Calculated properties

EuAu2 in Imma; r²SCAN; shear modulus: 21.4 GPa; Young's modulus: 58.3 GPa; Poisson ratio: 0.36; density: 12.8 g/cm³; hydrostatic bulk modulus: 65.7 GPa; universal anisotropy index: 0.74
orthorhombic CuFeIrS4 in Imma; r²SCAN; volume: 16 Å³ per atom
monoclinic Sr3Si8P14 in P21/c; r²SCAN; mean Bader basin volume (Sr): 19.9 Å³; mean Bader basin volume (Si): 10.4 Å³; mean Bader basin volume (P): 28.5 Å³
Zr2TiPt4Sb4 in I-42m; r²SCAN; mean Bader basin volume (Zr): 14.2 Å³; mean Bader basin volume (Ti): 10.8 Å³; mean Bader basin volume (Pt): 26.2 Å³; mean Bader basin volume (Sb): 26.1 Å³